{"compound": "layered hexagonal MoMgN2", "method": "r2SCAN+rVV10", "ΔH_f [eV per atom]": -1.1}
{"compound": "Cs4TlZr7Ti4Nb7O42", "space_group": "P1", "method": "r2SCANh", "ΔH_f [eV per atom]": -3.1}
{"compound": "Ca2AlGeO6", "space_group": "Fm-3m", "method": "r2SCAN+rVV10", "ΔH_f [eV per atom]": -2.7}
{"compound": "monoclinic TiAgLiO3", "space_group": "C2/m", "method": "DFT-HSE06", "ΔH_f [eV per atom]": -2.2}